Compound; Symmetry; Functional; Result
PdGeSe3; C2/m; r2SCAN+rVV10; "hole mass (harmonic mean over directions) 1.104 m_e; median energy of the optical transitions 3.475 eV"
Ba2Sr2PbGeS8; Pm; r2SCAN; "hole mass (harmonic mean over directions) 0.556 m_e; median energy of the optical transitions 6.322 eV"
CaTlSCl; R3m; LDA; hole mass (harmonic mean over directions) 0.641 m_e
SrPbHf2O6; Cm; r2SCAN; "hole mass (harmonic mean over directions) 1.685 m_e; energy of mixing from PbHfO3 and SrHfO3 in the Ima2 structure 6.249 meV/atom"
InAl3P3Sb; Cm; PBEsol; hole mass (harmonic mean over directions) 0.259 m_e
Sn2ZnO3; Pmmn; LDA; hole mass (harmonic mean over directions) 0.581 m_e
Ba5SSe4; Immm; PBEsol+D3(BJ); hole mass (harmonic mean over directions) 0.422 m_e
AlMgZnSbO6; R3; TASK; hole mass (harmonic mean over directions) 1.832 m_e